Calculated properties

formula	symmetry	system	method	remark	result
α-cristobalite SiO2(101) surface with 4.9 single silanol groups/nm²	-	reaction Si-O-H* + SiH3(NiPr2) → Si-O-SiH3* + HNiPr2 (next cycle's ligand exchange; following O-H* + SiCl4 → O-SiCl3* + HCl and then O-SiCl3* + H2O → O-SiCl2(OH)* + HCl and then O-SiCl2(OH)* + H2O → O-SiCl(OH)2* + HCl and then O-SiCl(OH)2* + H2O → O-Si(OH)3* + HCl; the grafted Si is bonded to one O of the surface), slab area 1.63 nm² per cell	r²SCAN+rVV10	-	E_HOMO − E_vac of the slab before the reaction step -7.95 eV; pre-reaction slab LUMO (vs. vacuum) -1.39 eV; ε_HOMO of the product slab relative to the vacuum level after removal of any volatile product -7.92 eV; energy of the slab's lowest unoccupied state relative to the vacuum level after reaction and removal of any gas-phase product -1.68 eV
VSi2	P6222	bound O–vacancy pair, with the vacancy on the V site,, O adjacent to 3 Si, relative to the defect-free crystal and gas-phase O2, pure V as reservoir for the removed V	r²SCAN+rVV10 on rescaled r²SCAN geometries	not checked against measurements	E_sol (no ZPE) 1.60 eV; ΔE_sol (with r2SCAN ZPE correction) 1.63 eV
amorphous indium gallium zinc oxide with an atomic ratio of In:Ga:Zn = 1:4:1	-	14 non-hydroxyl O atoms (those within 4 Å of the defect) at interstitial H (charge +1; as a hydroxyl; nearest metals Ga at 2.4 Å, Ga at 2.4 Å, Zn at 2.4 Å, Ga at 2.8 Å and Zn at 3.1 Å)	DFT-r2SCAN	not checked against measurements; a learned potential made the glass; without the cell's charged background, about 0.2 eV higher per unit of positive charge	average defect-induced change in the initial-state O 1s binding energy of the same atoms 0.18 eV
reaction Zr(CH3)Cp2* → Zr(CH3)(Cp)* + (Cp)* on Al-terminated D023-ZrAl3(110)	-	-	RPBE//rev-vdW-DF2	this method puts whole depositions too far uphill	energy change of the surface reaction, each species adsorbed on its own -0.39 eV
amorphous Nb2O5	-	reaction Nb-O + HF → Nb-F + H-O of one molecule with one Nb-O bond, at one 1.83 Å bond picked as typical, with the attacked Nb bonded to 5 O, and the leaving O to 2 Nb at an angle of 136° to the bond	transition-state theory on r²SCAN+rVV10	not checked against measurements; a learned potential made the glass; other bonds change too; the attacked bond doesn't fully break; a higher saddle may lie on the way; no tunnelling or back reaction	lg A at 25 °C (prefactor A in s⁻¹, incl. ZPVE contribution) 13.7; lg A at 400 °C (prefactor A in s⁻¹, incl. ZPVE contribution) 12.7; lg A at 900 °C (prefactor A in s⁻¹, incl. ZPVE contribution) 12.4
gaseous V(NtBu)Cl3⁺	-	doublet, cation of: (tert-butylimido)trichlorovanadium	ωB97X-D3(BJ)	the ion is at best metastable	V–N separation 1.678 Å; shortest center-to-ligand V-Cl distance 2.076 Å; center-to-ligand d_max(V–Cl) 2.093 Å; smallest Cl–V–Cl bond angle 111 deg; largest angle subtended at V by two Cl atoms 117 deg; smallest chlorine–vanadium–nitrogen angle 104 deg
amorphous indium gallium zinc oxide with an atomic ratio of In:Ga:Zn = 1:2:1	-	H atom (neighbours Zn at 1.76 Å (which has 3 O), In at 1.99 Å (5 O); nearest O at 2.75 and 2.79 Å) at an O vacancy holding two H (charge +2; as one H on metal and a hydroxyl; the missing O was bonded to 2 In, 1 Ga and 1 Zn; nearest metals Zn at 2.0 Å, In at 2.2 Å, In at 2.3 Å, Ga at 2.5 Å and In at 3.4 Å)	LAK on r²SCAN geometries	such values missed their lab check, which had only other elements; a learned potential made the glass; the sign means little, as η is near 1	²H QCC (C_Q) 0.035 MHz; quadrupole asymmetry parameter η 0.97
SiCl4(ads) → SiCl3(ads) + Cl(ads) on Ni-terminated δ-Ni2Si(100) (axes b < a < c), Si-precovered at 13.4 nm⁻²	-	cell cross-section 1.05 nm^2	RPBE//rev-vdW-DF2	the saddle is mainly another motion than the bond's breaking	apparent activation energy relative to the gas-phase reactant 1.06 eV
Zn_Ru in a-Ru50Zr50	-	site-averaged	DFT-r2SCAN	not checked against measurements; a learned potential made the glass	substitutional defect formation energy (bulk Zn and bulk Ru reservoirs) -0.01 eV
near-interfacial O_i defect in an a-La2O3/a-SiO2 stack	-	inside the amorphous La2O3 film, 5.3 Å off interface 1, +2 state bonded to 3 lanthanum and 1 oxygen, -2 state bonded to 4 lanthanum	DFT-r2SCAN	one site in one model; includes a wider rearrangement of the stack; the defect moves or rebonds away from this site; the same calculation in HSE06 missed its lab check	effective Hubbard correlation energy U of the defect at charge -1 -0.77 eV
bare Au(111)	-	ordered monolayer of the alcohol C18H38O (R-OH → RO* + ½ H2, R = octadecyl), 5.49 molecules per nm², 2 per cell	rev-vdW-DF2	this kind of calculation missed its lab check; without the herringbone reconstruction	d_SAM (top uncoated-surface atom to top adsorbate atom, excl. H) 22.9 Å
β-ZrF4(100) slab with one ZrF4 unit added	-	ligand transfer F* + AlCl(CH3)2 → CH3* + AlFCl(CH3), which hands CH3 to the added Zr atom (originally bonded to 6 F), 1.54 nm^2 surface supercell	ωB97M-V//r²SCAN+rVV10	not checked against measurements	adsorption energy of the unreacted molecule (negative = exothermic) -1.62 eV; E_rxn for the most stable form of the surface found, isolated reactants to isolated products 0.43 eV
amorphous indium gallium zinc oxide with an atomic ratio of In:Ga:Zn = 3:2:1	-	O atom (bonded to 1 In, 1 Ga and 1 Zn at 1.94 to 2.03 Å), melt-quench model no. 3, without defects	HSE06 on r²SCAN geometries	such values missed their lab check; a learned potential made the glass	C_Q(¹⁷O) 3.92 MHz
sphalerite ZnSe	-	vacancy–H complex (V_Zn–H_i), charge -1, C3v symmetry, local vibrational mode: the highest of 2, mainly a stretch of Se-H	RPBE at r²SCAN's lattice	-	harmonic wavenumber for a supercell of 64 lattice sites with single-k-point sampling 2182 1/cm
a bilayer of WSiGeN4 (N-Ge-N-W-N-Si-N from the bottom) on MoSi2N4 in AbBcBbA CaAbAaC stacking	-	sites lettered from the bottom, anions in capitals, strained to a common lattice	HSE06 on r²SCAN+rVV10 geometries	not checked against measurements	calculated VBM–CBM gap 2.13 eV
non-crystalline Ga-Zn oxide of metal composition Ga:Zn = 5:1	-	O atom (bonded to 3 Ga; 2.96 Å from the defect) at an O vacancy holding one H (charge +1; as H on metal; the missing O was bonded to 2 Ga and 1 Zn; nearest metals Ga at 1.6 Å, Zn at 2.3 Å, Ga at 2.8 Å, Ga at 2.8 Å and Ga at 3.2 Å)	DFT-r2SCAN	not checked against measurements; a learned potential made the glass; without the cell's charged background, about 0.2 eV higher per unit of positive charge; with the core hole its sign may differ	O 1s binding energy shift in the initial-state approximation, relative to the O mean in the pristine film -0.29 eV; ΔE_B(O 1s, initial state) with respect to the same site in the defect-free cell 0.02 eV
alpha-Al2O3	R-3c	Si on Al's site next to Zr on Al's site, charge +1, spin 1/2, about C1 symmetry, nucleus: Al with 6 O at 1.83 to 2.03 Å, 3.53 Å from the atom with the most spin	PBEsol on HSE06 geometries	this charge is never the stable one	²⁷Al nuclear quadrupole coupling constant (NQCC) -6.95 MHz; Voronoi atomic spin population ρ 0.006 electrons
4H-SiC	-	Mg–P complex (MgSi–PSi), 4H polytype, charge -1, C1 symmetry, atom: the defect's P, with 4 C as neighbours	DFT-r2SCAN	-	on-site IFC along the stiffest principal axis (rest of the lattice fixed) 36.1 eV/Å²; on-site force constant along the intermediate principal axis (all other atoms fixed) 28.8 eV/Å²; minimum principal value of the onsite force-constant tensor Φ_ii (all other atoms clamped) 28.2 eV/Å²
the fourth transition state in the aqueous cleavage of the Si-N bond of SiF3-NHCH3 (a cluster model of SiCN) by water	-	3 further explicit waters, in pure water, associative path; at this point: Si-N breaks	B3LYP-D4/C-PCM	-	Si–N distance to the leaving group 2.848 Å; imaginary frequency magnitude 129 1/cm
bare Si0.5Ge0.5(100), with buckled dimers (p(2×2))	-	C atom (in CH3In; bonded to 3 H and In) of reacted InMe3 (split into CH3In (on Ge and Si), CH3 (on Ge) and CH3 (on Si)), coverage 0.82 per nm²	PBEsol ΔSCF on r²SCAN+rVV10 geometries	its lab check passed, but had no case like this; one random arrangement of the alloy; other products may be lower	C 1s binding energy (referenced to the vacuum level of the adsorbate-free surface, calibrated to one measured line) 288.50 eV
monoclinic ZrO2	P21/c	Al–N complex (AlZr–NO), charge -1, spin 1/2, on the O site with 3 Zr at a mean 2.09 Å, about C1 symmetry, nucleus: O with 3 Zr at 2.04 to 2.17 Å, 2.98 Å from the atom with the most spin	DFT-HSE06	this charge is never the stable one	local p-channel spin population (PAW-sphere projection) 0.017 electrons
an O vacancy with added Cl near the interface of orthorhombic Hf0.5Zr0.5O2(100) on amorphous Al2O3	-	0.0 Å into the amorphous Al2O3 from interface 1	DFT-HSE06	one site in one model	net spin moment, q = +2 1 μB; nearest-neighbor distance of the Cl atom, to Al, charge state +2 2.412 Å; net atomic charge on the Cl atom from IAO population analysis, charge state +2 -0.09 e; peak single-atom spin from Hirshfeld population analysis, on O, in the +2 charge state 0.77 μB
zinc-blende InP	F-43m	N–vacancy complex (NP–VP), charge +1, atom: N with 4 In at 2.18 to 2.28 Å, part of the defect	HSE06 ΔSCF on r²SCAN geometries	such values missed their lab check; one k-point can split like atoms by about 0.3 eV	N 1s core-level shift with respect to N_P in the 0 charge state 0.38 eV
non-crystalline Ga-Zn oxide of metal composition Ga:Zn = 2:1	-	Zn atom (bonded to 4 O; to 5 O without the defect; 3.93 Å from the defect) at an O vacancy (charge 0; the missing O was bonded to 3 Ga; nearest metals Ga at 1.3 Å, Ga at 1.8 Å, Ga at 2.9 Å, Zn at 3.4 Å and Ga at 3.5 Å)	HSE06 on r²SCAN geometries	such values missed their lab check; a learned potential made the glass; includes a lasting rearrangement of the glass	⁶⁷Zn quadrupolar coupling constant C_Q 32.3 MHz
an N vacancy near the interface of SiO2 on the polar faces of Al0.25Ga0.75N	-	3.2 Å into the Al0.25Ga0.75N from interface 2, the N face, (000-1), of Al0.25Ga0.75N against SiO2, at a site bonded to 2 Al + 2 Ga	TASK	one site in one model; includes a wider rearrangement of the stack; not converged with the cell's size; the same calculation in HSE06 missed its lab check	effective Hubbard correlation energy U of the defect at charge +2 0.03 eV; effective Hubbard correlation energy U of the defect at charge +1 2.43 eV; effective Hubbard correlation energy U of the defect at charge 0 -0.02 eV
ceria (CeO2)	Fm-3m	Sc dopant on a Ce site (ScCe), μ_tot(q = +1) = 2 μB, μ_tot(q = 0) = 1 μB	DD-r²SCAN	the same atoms are lower as another defect; such values missed their lab check	E_em^vert (e⁻ capture, initial q = +1) 1.45 eV; vertical optical transition energy for hole ionization at q = +1 2.15 eV
Si-O hydrolysis of SiF3-OAl(OH)2(H2O) (Al silicate cluster) aided by H3PO4(aq)	-	explicit solvation by 3 further H2O, 1 mol dm⁻³ etchant, by an associative mechanism	PBE0-D3(BJ)/SMD//B3LYP-D4	this method missed its lab check; in ωB97M-V/SMD it lies below a neighboring minimum, so is no barrier from that side; includes the metal's uptake of water; the metal may hold too few waters; forms with a further bridge, which can be much lower, were left out	Gibbs free energy of TS3 (H transfer) relative to the separated reactants at 25 °C -20.4 kJ mol⁻¹
cubic diamond (C)	-	N–vacancy complex (NC–VC), μ_tot(q = +1) = 0 μB, μ_tot(q = 0) = 1 μB	DD-r²SCAN	may be a broken-symmetry spin state	ΔQ (+1/0) 0.34 amu^½ Å; largest shift in atomic position between the relaxed +1 and 0 charge states 0.04 Å
Ir	Fm-3m	manganese impurity atom on the (111) facet, Mn_ad bound to the close-packed B-step with a triangular microfacet, one adatom per 8.1 Å step length, non-reconstructed (332) vicinal slab, 12.5 Å terraces	r²SCAN+rVV10 on rescaled PBEsol geometries	-	Mn site moment, m(Mn) 4.1 μB
Ge(100)-(2×1), with one Cl on each dimer atom	-	etch step (*Ge)GeCl3 + Br(g) → *Ge• + GeBrCl3(g) (Br• breaking the last Ge-Ge back bond; once the site has reacted with 2 Cl2), 1.28 nm² cell	HSE06-D3(BJ)//r²SCAN+rVV10 with a ωB97M-V cluster correction	not checked against measurements; includes the strain of a crowded layer; without the halogen atom's spin-orbit coupling	adsorption energy of the unreacted molecule (negative = exothermic) -0.19 eV
amorphous indium gallium zinc oxide with an atomic ratio of In:Ga:Zn = 2:3:1	-	O atom (bonded to 3 In; 3.91 Å from the defect) at an O vacancy with one H 2.9 Å away (charge -1; as H on metal; the missing O was bonded to 2 In and 2 Ga; the metals nearest to the vacant site are Zn at 0.9 Å, In at 2.2 Å, In at 2.4 Å, Ga at 2.6 Å and Zn at 3.4 Å)	DFT-r2SCAN	such values missed their lab check; a learned potential made the glass; metals trap two of the electrons, and in HSE06 such forms are almost never as stable as charge +1	C_Q(¹⁷O) 4.56 MHz; quadrupole asymmetry parameter η 0.54
amorphous indium gallium zinc oxide with an atomic ratio of In:Ga:Zn = 5:1:6	-	O atom (bonded to 1 In and 3 Zn; to 2 In and 2 Zn without the defect; 2.88 Å from the defect) at an O vacancy holding one H (charge -1; as H on metal; the missing O was bonded to 4 Zn; nearest metals Zn at 1.8 Å, Zn at 1.9 Å, Zn at 2.1 Å, Zn at 2.1 Å and Ga at 3.5 Å)	DFT-r2SCAN	such values missed their lab check; a learned potential made the glass; it may ionize in a larger cell; metals trap two of the electrons, and in HSE06 such forms are almost never as stable as charge +1	C_Q(¹⁷O) 3.32 MHz; quadrupole asymmetry parameter η 0.25